Within PBEsol, Ba2AlTaO6 (space group P4/mmm) is found to have an elastic constant C33 of 248.1 GPa, an elastic constant C44 of 124.0 GPa, a ν_VRH of 0.228, a v_L (polycrystal) of 6.563 km s⁻¹, a transverse sound velocity v_t of the polycrystalline aggregate of 3.896 km s⁻¹ and a θ_D^el of 550.5 K.